First-principles data

We ran PBE on ordered Cd₀.₂Zn₀.₈Se (space group I4̄m2, No. 119) (+0.8% uniaxial strain along [110]) and found that its mean transverse strain is -0.294 %. When hcp Ag (space group P6₃/mmc, No. 194) (-1% uniaxial strain along [0001]) is calculated with PBE, the mean transverse strain is 0.306 %. When In₂Ga₅P₇ (space group R3m, No. 160) (+4.5% uniaxial strain along [1-100]) is calculated with PBEsol, the mean transverse strain is -1.040 %. When 1T-HfS₂ (-1% uniaxial strain along [11-20]) is calculated with PBE+D3(BJ), the mean transverse strain is 0.167 %. We ran PBEsol on Mo₃CrN₄ (space group P3̄m1, No. 164) (+0.8% uniaxial strain along [1-100]) and found that its mean transverse strain is -0.188 %. When 2H-GaAs (+3.6% uniaxial strain along [0001]) is calculated with PBEsol, the mean transverse strain is -0.517 %. We ran PBEsol on PtAg (space group P6̄m2, No. 187) (+0.75% uniaxial strain along [0001]) and found that its mean transverse strain is -0.188 %. We ran r2SCAN on In₆NP₃Sb₂ (space group P3m1, No. 156) (-2.4% uniaxial strain along [1-100]) and found that its mean transverse strain is 0.759 %.